Compound & System & Method & Remark & Quadrupole coupling C_Q of ⁶⁷Zn [MHz] & Field-gradient asymmetry η \\
\hline
amorphous InGaZnO4 of low density (5.53 g/cm³) & Zn atom (neighbours O at 1.96, 1.99, 2.02 and 2.04 Å; nearest metal In at 2.99 Å; 2.67 Å from the defect) at interstitial H (charge +1; as a hydroxyl; nearest metals Zn at 2.4 Å, Zn at 2.5 Å, Zn at 2.7 Å, In at 3.1 Å and Ga at 3.4 Å) & r²SCAN & such values missed their lab check; a learned potential made the glass; includes a lasting rearrangement of the glass & 10.7 & 0.85 \\